Formula; Space group; Case; Method; Result
Ti₃Rh₄Au (10-10) surface; #166; film 3.8 angstroms in thickness; DFT-r2SCAN; electronic density of states near the Fermi level (within about 0.2 eV) 0.727 states/eV per atom
WAs (110) surface; #109; film 3.5 angstroms in thickness; DFT-PBEsol; electronic density of states near the Fermi level (within about 0.2 eV) 1.140 states/eV per atom
IrPtGe₄ (110) surface; #141; film 6.3 angstroms in thickness; DFT-PBEsol; electronic density of states near the Fermi level (within about 0.2 eV) 0.614 states/eV per atom
Fe₂Al (001) surface; #141; film 22.3 angstroms in thickness; DFT-PBEsol; "electronic density of states near the Fermi level (within about 0.2 eV) 0.804 states/eV per atom; degree of spin polarisation around E_F -44.33 %; highest spin magnetic moment among all atomic sites 2.296 Bohr magnetons"